DFT-r2SCAN predicts that W6Ti4O25 (No. 63) has a formation energy of -2.59 eV per atom.
r2SCAN+rVV10 predicts that the (210) surface plane of cubic CaGeO3 perovskite has a surface energy of 1.72 J/m².
DFT-r2SCAN predicts that spinel Cr2CdO4 (No. 227) has a shear modulus of 56 GPa and a Young's modulus of 152 GPa.
DFT-r2SCAN gives Ti3FeMg2N6 (No. 12) a formation energy of -1.37 eV per atom.
DFT-r2SCAN predicts that Hf5Ge3B (No. 193) has a magnetic moment of 0.00 μB per atom.
DFT-r2SCAN predicts that Pt4RhFe (No. 10) has a magnetic moment of 0.00 μB per atom.
r2SCAN+rVV10 predicts that KNaZn2H2Te2 (P21/m) has a bulk modulus of 16 GPa.
DFT-r2SCAN predicts that TiZr19Sb12N3Te (No. 149) has a formation energy of -0.99 eV per atom.